compound, symmetry, case, theory, remark, result
Mg4 N4 Zr1, P4̄3m, "(001)-plane biaxial strain: +1.5%, cell clamped out of plane", DFT-PBE, without LO-TO splitting, highest zone-center phonon frequency 619 cm⁻¹
Mn1 Se2 Zn1, P3m1, -, BLYP, -, volume 26.2 Å³ per atom
Ga2 Hf1 Ni2 Sr1, Imm2, under an applied pressure of 0.5 GPa, DFT (r2SCAN), -, density of states within about 0.2 eV of the Fermi level 0.635 states/eV per atom
gold(I) oxide in the cuprite structure, -, -, DFT (r2SCAN), -, volume 17.7 Å³ per atom
BiRuO3, R3m, -, r2SCAN+rVV10, -, density of states within about 0.2 eV of the Fermi level 0.328 states/eV per atom; spin polarisation near the Fermi level -98.00 %; largest spin moment on one atom 0.794 μB
ordered In₁.₅Ga₀.₅O₃, R3, -, HSE06@PBE, -, computed smallest direct gap 3.198 eV
cesium hexafluorosilicate, Fm3̄m, under an applied pressure of 5 GPa, DFT-PBEsol, -, static dielectric constant 4.3
CoPd, P-6m2, -, SevenNet-0 (machine-learned potential), -, formation energy 0.09 eV per atom
C2 Nb1 Si1, Pm, -, PET-OMAD-S (machine-learned potential), -, shear modulus (Hill average) 82.63 GPa; Young's modulus (Hill average) 214.7 GPa; Poisson's ratio (Hill average) 0.299; longitudinal speed of sound in a polycrystal 7.545 km/s; transverse speed of sound in a polycrystal 4.039 km/s; elastic Debye temperature 588.5 K
Sn3S5Se, P3m1, -, PBE+D3(BJ), -, hole mass (harmonic mean over directions) 0.549 m_e
Au2AgCu, Fm-3m, -, PET-OMat-S (machine-learned potential), -, elastic constant C11 115.1 GPa; elastic constant C12 127.5 GPa; elastic constant C44 39.33 GPa
Cd3 Hg3 Se1 Te5, Cm, uniaxial [100] strain of -1%, PET-MAD-S 1.6+D3(BJ) (machine-learned potential), -, volume 33.6 Å³ per atom
Si2 Sn1, P3m1, -, DFT-PBEsol, -, density 3.951 g/cm³; mean distance to the nearest neighbour 2.440 Å; lattice constant a 4.104 Å; lattice constant c 20.15 Å; mean distance from the Sn site to its 4 nearest neighbours 2.586 Å
HfTiN2, P-6m2, -, DFT-PBE, -, density of states within about 0.2 eV of the Fermi level 0.281 states/eV per atom; mean Fermi velocity 4.852 10⁵ m/s
Mo1 Se9 W2, Cmmm, -, PET-MAD-S 1.6 (machine-learned potential), -, shear modulus (Hill average) 23.55 GPa; Young's modulus (Hill average) 62.98 GPa; Poisson's ratio (Hill average) 0.337; longitudinal speed of sound in a polycrystal 4.312 km/s; transverse speed of sound in a polycrystal 2.137 km/s; elastic Debye temperature 226.1 K
Cd5 Hg1 S1 Te5, Cm, -, Stillinger-Weber (force field), -, lowest optical phonon at the zone centre (negative if imaginary) 45.07 cm⁻¹
Al3Zn, Pm-3m, -, DFT-PBE, -, density of states within about 0.2 eV of the Fermi level 0.372 states/eV per atom; mean Fermi velocity 14.42 10⁵ m/s
Au4PbBi, F-43m, +1.6% biaxial strain in the (001) plane, DFT-PBE, doubtful, energy relative to the unstrained cell 1.218 meV/atom
Pt6GeSi2, P31m, -, DFT-PBE, -, density of states within about 0.2 eV of the Fermi level 0.184 states/eV per atom
In5Bi, R-3m, -, DFT-PBE, -, volume 33.1 Å³ per atom
Pb3CdSeTe3, Pmmm, -1.2% uniaxial strain along [010], DFT-PBEsol, -, lattice constant a 4.417 Å; lattice constant b 6.230 Å; lattice constant c 8.792 Å; density 8.207 g/cm³; mean distance to the nearest neighbour 3.050 Å; shortest distance from Pb to its first shell of neighbours 3.048 Å
Ge3 Se2 Sn2 Te3, I4mm, under an applied pressure of 2 GPa, PET-OMat-S (machine-learned potential), -, volume 27.2 Å³ per atom
ordered Sn₀.₁Si₀.₄Ge₀.₅, Cm, "(010)-plane biaxial strain: +3.6%, cell clamped out of plane", DFT-PBE, -, "energy relative to the unstrained cell 28.91 meV/atom; mean in-plane stress, positive in tension 5.039 GPa"
TiSiO4, P21/c, -, DFT (r2SCAN), -, volume 9.1 Å³ per atom